F on O's site next to S on O's site in monoclinic HfO2 [P21/c] (charge 0, spin 1/2, on the O site with 3 Hf at a mean 2.08 Å and the O site with 3 Hf at a mean 2.08 Å, about C1 symmetry, nucleus: Hf with 7 O at 2.04 to 2.27 Å, 5.61 Å from the atom with the most spin) was studied in r2SCAN on HSE06 geometries (remark: hardly checked against measurements for such a metal; this charge is never the stable one; the orbital term is left out, and may be large; the isotropic part lacks core polarization), where its Hf-177 isotropic HFCC equals 9.85 MHz and its ¹⁷⁷Hf anisotropic hyperfine parameter b (A∥ = a + 2b) equals -0.28 MHz. Within r2SCAN+rVV10, free-standing GeO₂(100) (α-PbO₂-type parent phase, Pbcn, No. 60, thickness of 6 cation layers) (indexed on a 4.3 × 5.3 × 4.8 Å cell, with 1 H2O taken up on each face per 25 Å² cell) (remark: not checked against measurements) is found to have an effective coordination number (ECoN) of cation layer 1, counted from the surface (average of the two surfaces) of 5.2, an effective coordination number (ECoN) of cation layer 2, counted from the surface (average of the two surfaces) of 5.9 and an effective coordination number (ECoN) of cation layer 3, counted from the surface (average of the two surfaces) of 6.0. Within PBEsol, the band of the antisymmetric C-H stretch of CH3 bonded to Si (5 modes per cell) at the reacting site after the step SiMe3Cl → SiMe3* + Cl* on α-Al₂O₃(0001) surface without adsorbates (1.4 nm² cell) (remark: not checked against measurements; other bonds also changed, which the equation doesn't show; the product may have lower forms; rough, from few k-points) is found to have a sum of the two in-plane components of the infrared intensity per cell of 59 km/mol. Co incorporated on the Hf sublattice (CoHf) in tetragonal hafnium silicate (HfSiO₄) [I4₁/amd] (net spin 6 μB at charge +1 and 5 μB at charge 0) was studied in DD-r2SCAN (remark: the same atoms are lower as another defect; the spin is unsure; from an extrapolated curve; such values missed their lab check), where its lattice relaxation energy in charge state +1, starting from the relaxed structure of charge state 0 equals 1.33 eV and its Huang–Rhys factor in charge state +1, starting from the geometry of charge state 0 equals 37. A (10-10) slab of hexagonal cadmium (Cd) [P6₃/mmc] (15.4 Å slab, cut between atomic planes 1.71 Å apart, reconstructed in a cell of 2.96 × 11.61 Å, for the Cd atom 0.79 Å below the outermost atom) was studied in r²SCAN (remark: may depend on the slab's thickness), where its Bader charge equals 0.01 e and its minimum Cd-Cd distance equals 2.961 Å. An In atom (bonded to 4 O; 3.01 Å from the defect) at an O vacancy holding one H (charge +1; as H on metal; the missing O was bonded to 2 In and 2 Zn; nearest metals Zn at 2.2 Å, Zn at 2.3 Å, In at 2.3 Å, In at 2.6 Å and In at 3.0 Å) in amorphous In-Zn-O with In:Zn = 2:1 was studied in r²SCAN (remark: not checked against measurements; a learned potential made the glass; without the cell's charged background, about 0.2 eV higher per unit of positive charge; with the core hole its sign may differ), where its initial-state In 1s binding energy relative to the average for indium in the defect-free film equals 0.33 eV and its In 1s binding energy shift in the initial-state approximation, relative to the same atom without the defect equals 0.04 eV. Within r2SCAN+rVV10, one Kr atom in hydrogenated amorphous silicon, with 10% H (modelled as H12Si108) (at one cell's lowest site, centred 2.32 Å from the nearest atom of the undisturbed glass, closest contact Kr to H 2.53 Å, at rest) (remark: a learned potential made the glass) is found to have a highest harmonic eigenfrequency of the guest with the glass immobilised of 120 1/cm, an ω_harm of the guest (2nd highest mode, fixed host) of 70 1/cm and a harmonic wavenumber ν̃ of the 3rd highest guest mode in a rigid glass matrix of 40 1/cm. The reaction O-V(NEtMe)3* → O-V(NEtMe)(NMeCHMe)* + HNEtMe (hydrogen transfer between ligands; following O-H* + V(NEtMe)4 → O-V(NEtMe)3* + HNEtMe; the grafted V is bonded to one O of the surface) on α-cristobalite SiO₂(101) with 4.9 single Si-OH groups per nm² (1.63 nm² cell) was studied in r2SCAN+rVV10 (remark: not checked against measurements), where its reaction energy to the separated products equals 1.76 eV, its ΔE_rxn (separated products, best site found) equals 1.65 eV, its energy of reaction to the adsorbed products (desorption not included) equals 0.83 eV and its desorption energy of the gaseous product equals 0.93 eV. Within r²SCAN, polar orthorhombic (Pca21) Hf0.5Zr0.5O2 with Zn on 3.12% of the cation sites and compensating vacancies on 1.56% of the O sites (clamped to the polar phase's (001) plane at +2% biaxial strain, in its own lowest orientation, one quasi-random Zr16Hf15ZnO63 cell) (remark: not checked against measurements) is found to have a ΔE relative to the polar Pca2_1 film of -14.4 meV per formula unit. Within LDA, rock-salt MgO with 8 Be for Mg in 16 formula units (one quasi-random cell, stress-free, space group P1, pseudocubic axes a ≤ b ≤ c) (remark: not checked against measurements; the rock-salt cell is probably only metastable; the rock-salt cell is far from its ideal form; includes local shifts around the defects) is found to have a site-averaged Mg polar displacement δ_a of 0.079 Å, a mean Mg polar displacement along the b axis of 0.080 Å, an average c-axis polar displacement of magnesium atoms of 0.047 Å and an ionic polarization calculated from formal charges of 41.1 μC/cm2. The Sn–vacancy complex (SnGa–VGa) in alpha-gallium nitride (charge +1, spin 3/2, about Cs symmetry, nucleus: Ga with 4 N at 1.93 to 1.95 Å, 1.93 Å from the atom with the most spin, mean of 2 alike, the higher in isotropic coupling's size of 2 such) was studied in r2SCAN on HSE06 geometries (remark: the ground state is unsure; the isotropic part lacks core polarization; in a test radical the isotropic part was over 25% off the all-electron value), where its gallium-69 contact hyperfine constant equals -36.1 MHz and its anisotropic part (A∥ − a_iso)/2 of the ⁶⁹Ga hyperfine interaction equals -0.23 MHz. Within r2SCAN ΔSCF on r2SCAN+rVV10 geometries, a C atom (in C2H5Zn; bonded to 2 H, C and Zn) of the adsorbed product of the step O-H* + ZnEt2 → O-ZnEt* + C2H6 on β-Si3N4(0001) with 6.0 OH and 6.0 NH per nm² (coverage 0.67 per nm²) (remark: not checked against measurements; the surface is metastable, as it has a lower form; the product may have lower forms) is found to have a C 1s chemical shift relative to C bonded to 2 H, C and Zn in gas-phase Zn(C2H5)2 of 0.20 eV, an initial-state component of the C 1s BE shift referenced to C with 2 H, C and Zn neighbors in gaseous Zn(C2H5)2 of 1.07 eV and a final-state (screening) part of the C 1s shift (relative to C bonded to 2 H, C and Zn in gaseous ZnEt2) of -0.87 eV.